H-terminated Si(100)-(2×1) (one H per dimer atom), etch step (*O)2(*SiH)SiF + HF(g) → (*O)(*SiH)SiF2 + *OH (HF breaking the Si-O back bond; O inserted in two of its back bonds), 1.18 nm² cell; transition-state theory on RPBE//r2SCAN+rVV10 (remark: r2SCAN+rVV10 missed its lab check on barriers); common logarithm of the rate in s⁻¹ per empty site for crossing the barrier from the gas at 1 Torr and 25 °C -12.1; common logarithm of the rate in s⁻¹ per empty site for crossing the barrier from the gas at 1 Torr and 250 °C -5.9; common logarithm of the rate in s⁻¹ per empty site for crossing the barrier from the gas at 1 Torr and 600 °C -2.4